[DFT (r2SCAN)] Ir₈Nb (I4/mmm, #139), neutral iridium vacancy (next to 10 Ir and 2 Nb), 27-atom cell: density of states N(E) averaged over approximately EF ± 0.4 eV = 0.924 states/eV per atom
[HISS] BCr₂ (I4/mcm, #140), fluorine on the boron site, 1 in 8: density of states N(E) averaged over approximately EF ± 0.4 eV = 0.411 states/eV per atom
[DFT (LDA)] Fe₅GaP (P4/mmm, #123): density of states N(E) averaged over approximately EF ± 0.4 eV = 1.004 states/eV per atom, spin polarization near the Fermi level = -47.71 %, maximum site-projected spin moment = 2.263 μB
[DFT (r2SCAN)] C₇Ta₄Ti₃ (R3m, #160), silver on the titanium site (site 3 of 3), 16.7% Ag: density of states N(E) averaged over approximately EF ± 0.4 eV = 0.281 states/eV per atom
[mBEEF] Cu₄IrTa (F-43m, #216), neutral tantalum-on-iridium antisite defect, 24-atom cell: density of states N(E) averaged over approximately EF ± 0.4 eV = 0.617 states/eV per atom
[DFT-PBEsol] CrIr (P-6m2, #187), palladium on the iridium site, 1 in 18: density of states N(E) averaged over approximately EF ± 0.4 eV = 0.940 states/eV per atom
[DFT (r2SCAN)] CaPd₂Sn (Pmmn, #59), neutral palladium-on-tin antisite defect, 32-atom cell: density of states N(E) averaged over approximately EF ± 0.4 eV = 0.401 states/eV per atom
[r2SCAN-L] HfIn₃Sc₂ (P4/mmm, #123): density of states N(E) averaged over approximately EF ± 0.4 eV = 0.809 states/eV per atom
[DFT-PBEsol] B₂GeLa₃Rh₉ (P-3m1, #164), neutral boron self-interstitial, 30-atom cell: density of states N(E) averaged over approximately EF ± 0.4 eV = 0.363 states/eV per atom
[OFR2] IrK₂O₄ (C2/m, #12): density of states N(E) averaged over approximately EF ± 0.4 eV = 0.434 states/eV per atom, spin polarization near the Fermi level = 61.73 %
[r2SCAN+SOC] AgCu3Al3 (R3m): density of states N(E) averaged over approximately EF ± 0.4 eV = 0.275 states/eV per atom
[DFT-PBEsol] Br₆K₂Ru (C2/m, #12): density of states N(E) averaged over approximately EF ± 0.4 eV = 0.464 states/eV per atom, spin polarization near the Fermi level = -73.25 %, maximum site-projected spin moment = 1.325 μB
[DFT-PBEsol] Au₇In₆Sb₂ (P-3m1, #164), neutral gold vacancy (site 2 of 4), 45-atom cell: density of states N(E) averaged over approximately EF ± 0.4 eV = 0.381 states/eV per atom
[r2SCAN+SOC] Pt₅Zr₃ (P4/mmm, #123): density of states N(E) averaged over approximately EF ± 0.4 eV = 0.443 states/eV per atom
[r2SCAN+SOC] As₄AuBa₂Cu₃ (C222, #21): density of states N(E) averaged over approximately EF ± 0.4 eV = 0.360 states/eV per atom
[DFT (r2SCAN)] Ag₄Al₄CdIn₃Sc₄ (Immm, #71): density of states N(E) averaged over approximately EF ± 0.4 eV = 0.537 states/eV per atom, energy relative to the composition-weighted average of AgScInAl and AgScCdAl in their Pmmm forms = 0.478 meV/atom
[r2SCAN+SOC] Al₂NTi₆ (P-3m1, #164), zinc on the aluminum site, 1 in 6: density of states N(E) averaged over approximately EF ± 0.4 eV = 0.917 states/eV per atom
[BLYP] AuC₂Nb₄Zn (P-6m2, #187): density of states N(E) averaged over approximately EF ± 0.4 eV = 0.514 states/eV per atom
[WC] Ca8PN4 (F-43m), C substituting for N, 25% C (remark: doubtful: the average over energy may be far from the value at the Fermi level itself, and can even change the other way): density of states N(E) averaged over approximately EF ± 0.4 eV = 0.575 states/eV per atom
[r2SCAN+SOC] GaMgPt₂ (P4/mmm, #123): density of states N(E) averaged over approximately EF ± 0.4 eV = 0.234 states/eV per atom
[DFT (r2SCAN)] BCo₂ (I4/mcm, #140), silver on the cobalt site, 1 in 16: density of states N(E) averaged over approximately EF ± 0.4 eV = 0.679 states/eV per atom, spin polarization near the Fermi level = -62.72 %, total spin moment ms of the cell = 19.76 μB, maximum site-projected spin moment = 1.536 μB
[hybrid DFT (HSE06)] AsMgRu (P4/nmm, #129), cobalt on the ruthenium site, 1 in 8: density of states N(E) averaged over approximately EF ± 0.4 eV = 0.370 states/eV per atom
[r2SCAN+D3(BJ)] AgBa₂Ga₄Ge₃ (C222, #21), lithium on the gallium site (site 1 of 3), 1 in 12: density of states N(E) averaged over approximately EF ± 0.4 eV = 0.290 states/eV per atom
[DFT (r2SCAN)] CaMg₂Pd₉ (P4/mmm, #123), platinum on the palladium site (site 3 of 4), 1 in 18: density of states N(E) averaged over approximately EF ± 0.4 eV = 0.769 states/eV per atom